formula	theory	remark	result
reaction ZrF4* + Si* → ZrF3* + SiF* on Si-terminated ZrSi2(021) (axes c < a < b)	rev-vdW-DF2	the saddle is only one stage's, and another may be higher; DFT didn't follow the whole path	Zr-F distance in the transition state (breaking bond) 2.08 Å; F-Si distance in the transition state (forming bond) 1.99 Å; magnitude of the transition state's imaginary frequency (rigid slab) 74 cm-1; net Bader charge on the adsorbate in the transition state -0.21 e; zero-point correction to the forward barrier -0.03 eV
ZrF–F bond-breaking step ZrF$_2$* → ZrF* + F* on Al-terminated D023-ZrAl$_3$(110)	rev-vdW-DF2	the saddle has no imaginary mode on a rigid slab	Zr-F distance in the transition state (breaking bond) 3.91 Å; net Bader charge on the adsorbate in the transition state -0.31 e; zero-point correction to the forward barrier -0.01 eV